{"compound": "rutile GeO₂", "space_group": "P4₂/mnm", "system": "silicon–hydrogen defect pair (Si_{Ge}–Hᵢ), charge state +1, Cs symmetry", "method": "HSE06 at r2SCAN's lattice", "bond length H-O (at the defect) [Å]": 0.983, "distance H···O (to the nearest acceptor that the defect's H faces) [Å]": 1.956, "mean distance from Si to 3 O neighbours (for the defect's Si) [Å]": 1.750}
{"compound": "alpha-OSn", "system": "hydrogen–hydrogen defect pair (Hᵢ–Hᵢ), C1 geometry, q = +2", "method": "RPBE at r2SCAN's lattice", "remark": "the structure may be metastable in r2SCAN", "bond length H-O (the shortest at the defect) [Å]": 0.987, "bond length H-O (the 2nd shortest at the defect) [Å]": 0.992}